Computed values

A B(Ge) center in tetragonal Al₂GeSe (I4̄2d) was studied in HSE06, where its acceptor level (0/−) above E_v equals 0.05 eV and its acceptor level (0/−) below E_c equals 1.76 eV.
Within HSE06, a Sb(Ge) center in monoclinic GeS₂O₆ (P2₁/c) is found to have a transition level (+/−) above E_v of 3.11 eV and a transition level (+/−) below E_c of 1.95 eV.